Calculated properties

MACE-MPA-0+D3(BJ) (machine-learned potential) run on YAl2Cu3O6 in C2/m finished: arithmetic mean of the Voigt and Reuss shear moduli = 61.89 GPa, Hill-averaged Young's modulus = 163.2 GPa, Poisson's ratio (Hill) = 0.318, isotropic aggregate V_P = 6.729 km/s, S-wave velocity of the polycrystalline material = 3.474 km/s, Debye temperature from elastic constants = 511.7 K
SevenNet-0 (machine-learned potential) run on Ag4LiF5 in R-3m (remark: doubtful: it relaxed to a cell whose proportions differ from the given one's by over 8%) finished: heat of formation = -1.3 eV per atom
r2SCAN meta-GGA run on Co4GeSi3 in P21 finished: ρ_calc = 6.952 g/cm³, mean nearest-neighbour distance = 2.274 Å, lattice parameter a = 5.276 Å, lattice constant b = 5.997 Å, cell length c = 5.928 Å, conventional unit-cell parameter β = 90.01 degrees
AM05 run on Pt4GeV in P-6m2, +2.4% biaxial strain in the (0001) plane, other dimensions held finished: magnetization M = 0.2 μ_B/atom
r2SCAN meta-GGA run on TiCu3O4 in P2/m, at 1.5 GPa finished: magnetization M = 0.1 μ_B/atom
DFT (PBE) run on Ga2 Li1 Pd1 in Fm-3m, no. 225, biaxially strained by +2.4% in the (001) plane, cell otherwise fixed finished: electronic density of states near the Fermi level (within about 0.2 eV) = 0.266 states/eV per atom, ⟨v_F⟩ = 9.961 10⁵ m/s
r2SCAN+rVV10 run on Fe1 Mg1 O3 in R-3, no. 148 finished: magnetization M = 0.4 μ_B/atom
DFT-LDA run on ordered CdSe0.2Te0.8 in I-4, no. 82 finished: direction-averaged hole mass m_h (harmonic mean) = 0.117 m₀